r2SCAN-D4//ωB97X-D3(BJ) run on gas-phase dissociative ionization e⁻ + GaMe(OiPr) → GaMe⁺ + OiPr + 2 e⁻ (remark: not checked against measurements) finished: thermochemical threshold energy at 0 K = 10.16 eV
RPBE//rev-vdW-DF2 run on the reaction CHCHCHCCH* → CHCHCCH* + CH* on Si-terminated hexagonal MoSi2(10-11) finished: activation barrier from the adsorbed reactant = 1.50 eV
rev-vdW-DF2//r2SCAN+rVV10 run on bare W(110), reaction [CH3S]* + HfCl4 → Cl* + [CH3S]HfCl3 at a full inhibitor layer of methanethiol (bound by MeSH → CH3S* + ½ H2; 8.1 per nm²), less one molecule per cell,, 1.48 nm² cell (remark: not checked against measurements; a lower path may exist; the reference layer relaxed to a lower form) finished: transition-state energy (relative to the separated reactants) = 0.93 eV, activation barrier (from the adsorbed state) = 1.29 eV
r2SCAN+rVV10 run on Sr-substituted wurtzite ZnO (4.17% cation-site substitution), stress-free, one quasi-random Zn46Sr2O48 cell, single domain (remark: not checked against measurements) finished: elastic constant C11 = 200 GPa, elastic constant C12 = 128 GPa, elastic constant C13 = 115 GPa, elastic constant C33 = 206 GPa, elastic constant C44 = 34 GPa
PBEsol run on 4H-SiC (P63mc), Ta at the C position (Ta(C)), 4H polytype, quasi-cubic (k) C site, charge +1, Ta relaxed off the site (remark: from a small supercell, whose images affect the defect strongly) finished: on-site force constant of Ta (softest direction) = 16.4 eV/Å², on-site force constant of Ta (intermediate direction) = 35.2 eV/Å², on-site force constant of Ta (stiffest direction) = 35.7 eV/Å²
RPBE + Boltzmann transport run on A15 Mo3Si (Pm-3n) (remark: the same calculation in r2SCAN missed its lab check) finished: electron mean free path at 295 K, as ρλ over the phonon-limited resistivity = 6.84 nm, current-weighted electron mean free path at 295 K = 7.12 nm
optB88-vdW//rev-vdW-DF2 run on the reaction CH3CH2CH2C* → CH3CH2CHC* + H* on Co/Si-terminated CoSi(100) (remark: the same calculation in rev-vdW-DF2 missed its lab check) finished: activation barrier from the adsorbed reactant = 0.81 eV
r2SCAN+rVV10 run on one K atom on a free-standing trigonal-prismatic (1H) MoSe2 monolayer missing one Se atom from its upper face, where it lands from above, in a periodic sheet of 80 atoms finished: highest filled level relative to the vacuum (on the atom's side) = -4.40 eV, lowest empty level relative to the vacuum (on the atom's side) = -3.77 eV
r²SCAN run on MnP-type NiSi (Pnma), Mo on Ni's site (remark: not checked against measurements) finished: lowest principal value of the elastic dipole (positive if it expands the crystal) = 5.6 eV, middle principal value of the elastic dipole (positive if it expands the crystal) = 9.7 eV, highest principal value of the elastic dipole (positive if it expands the crystal) = 12.5 eV
ωB97M-V/SMD//B3LYP-D4 run on aqueous-phase scission of the germanium–silicon bond in GeH2(SiH3)-SiH3 (a molecular model for SiGe) by NH3, 3 further explicit waters, etchant at 1 mol/L, direct path with no adduct (remark: this method missed its lab check; no saddle was found, so a constrained structure stands in for it) finished: Gibbs energy of the first transition state relative to the separated reactants (Ge-N forms and Ge-Si breaks, 25 °C) = 167.1 kJ/mol
r²SCAN run on an extra Cu atom in amorphous TiSi, relaxed from the largest voids, mean over sites (remark: this method missed its lab check; a learned potential made the glass; other atoms move most in some hops; single hops understate the barrier to diffusion) finished: barrier of the easiest single hop = 1.38 eV, solution energy at the easiest hop's saddle (against bulk Cu) = 1.37 eV
r2SCAN+rVV10 run on adsorbate-free Mo(110), reaction Cl* + AlMe2* → AlMe2Cl (ligand's removal by a reducing agent's fragment; following AlMe2Cl → AlMe2* + Cl*; the grafted Al is bonded to three Mo of the surface), 1.12 nm² cell (remark: not checked against measurements) finished: activation barrier = 0.48 eV, overall barrier (largest rise from any state to a later one, desorption included) = 2.76 eV
LAK run on AuTlSb (Pna21), r2SCAN structure, axes c < a < b (remark: without dispersion, so weakly bound layers or chains may lie too far apart) finished: ballistic conductance per area (across the (111) plane) = 0.0909 ×10¹⁵ S/m²
r2SCAN+rVV10 run on Ti_ad on free-standing monolayer PdSe2 (pentagonal) (remark: not checked against measurements) finished: binding energy of the free neutral atom to the sheet (positive if bound) = 5.27 eV
HSE06 run on hafnon (HfSiO4), Al at the Si position (Al(Si)), net spin 1 μB at charge 0 and 0 μB at charge -1 (remark: the same atoms are lower as another defect; such energies were too low in their lab check) finished: vertical emission energy if radiative (electron capture at charge 0) = 5.24 eV, vertical photoionization energy (hole release from charge 0) = 2.00 eV
rev-vdW-DF2 on r2SCAN+rVV10 geometries run on SiO2 in non-crystalline form, reaction Si-O + HBr → Si-Br + H-O of one molecule with one Si-O bond, at one 1.62 Å bond picked for a low product, with the attacked Si bonded to 4 O, and the leaving O to 2 Si at an angle of 143° to the bond (remark: the same calculation in r2SCAN+rVV10 missed its lab check on reaction energies; a learned potential made the glass) finished: reaction energy (from the free gas and the empty glass, negative if favourable) = -0.20 eV
HSE06 on r2SCAN+rVV10 geometries run on antipolar orthorhombic (Pbca) ZrO2 with Gd on 3.12% of the cation sites and Nb on 3.12% of the cation sites, stress-free, one quasi-random Zr30GdNbO64 cell (remark: not checked against measurements; 4f levels left out) finished: highest filled level relative to the polar Pca21 phase's (aligned at the anions) = -0.13 eV, lowest empty level relative to the polar Pca21 phase's (aligned at the anions) = -0.05 eV
r2SCAN on HSE06 geometries run on sinoite (Si2N2O), P at the Si position (P(Si)), charge 0, spin 1/2, about C1 symmetry, nucleus: N with 1 P at 1.70 Å and 2 Si at 1.73 to 1.75 Å, 1.7 Å from the atom with the most spin (remark: this charge is never the stable one; in a test radical the isotropic part was over 25% off the all-electron value) finished: isotropic ¹⁴N hyperfine coupling a = 26.9 MHz, axial ¹⁴N hyperfine coupling b (A∥ = a + 2b) = 1.91 MHz
HSE06 run on HfO2 (Pca21), interstitial O, charge +1, spin 1/2, about C1 symmetry, nucleus: O with 1 O at 1.32 Å and 3 Hf at 2.15 to 2.85 Å, part of the defect, 1.32 Å from the atom with the most spin (remark: this charge is never the stable one; the electron may be partly the host's own) finished: principal ¹⁷O hyperfine value (smallest in size) = 31.2 MHz, principal ¹⁷O hyperfine value (middle in size) = 35.2 MHz, principal ¹⁷O hyperfine value (largest in size) = -162 MHz, core-polarization part of the isotropic ¹⁷O hyperfine coupling = 52.7 MHz
HSE06 (relaxed in HSE06) run on O_i in a-In2O3, at a site where it rests at charge 0 as a peroxide ion, with O bonded to In at 2.15 Å, In at 2.40 Å, and O bonded to In at 2.20 Å, In at 2.23 Å, In at 2.26 Å (remark: a learned potential made the glass; not checked against measurements, and a related check on crystals missed; one site in one model) finished: effective correlation energy U = -1.03 eV
transition-state theory on rev-vdW-DF2//r2SCAN+rVV10 run on NH2/NH-terminated amorphous Si3N4 (4.3 NH2/nm², 4.3 NH/nm²), reaction Mo(cht)(CO)3 → Mo(cht)(CO)2* + CO (Mo(cht)(CO)3 = tricarbonyl(cycloheptatriene)molybdenum), 1.16 nm² cell, gas at 10 Pa (remark: not checked against measurements; its edge-sharing tetrahedra may be unusually reactive; one patch of a glass that a learned potential made; the slab has a lower form) finished: Arrhenius activation energy of desorption of the gaseous product (250 °C) = 0.07 eV, log10 of the rate constant of desorption of the gaseous product in s⁻¹ (250 °C) = 13.0
scalar-relativistic MP2 run on isolated system of one neutral gallium atom and one neutral hafnium atom, lowest electronic state found, spin-unrestricted (remark: unlike r2SCAN's) finished: net number of unpaired spins (0.9 Å apart) = 1, net number of unpaired spins (2 Å apart) = 3, net number of unpaired spins (2.2 Å apart) = 3
r2SCAN with HSE06 band edges run on Pb2ZrTiO6 (R3m), C at the O position (C(O)), on the 9b site with 1 Zr + 1 Ti + 1 Pb neighbours at a mean 2.19 Å (remark: an unsure finite-size correction; the host's gap is unsure) finished: transition level above valence band (+6/-2) = 2.23 eV, transition level below conduction band (+6/-2) = 1.64 eV
CCSD(T)//ωB97X-D3(BJ) run on gas-phase dissociative ionization e⁻ + In(OMe)3 → In(OMe)2⁺ + OCH3 + 2 e⁻ (remark: not checked against measurements) finished: thermochemical threshold energy at 0 K = 10.36 eV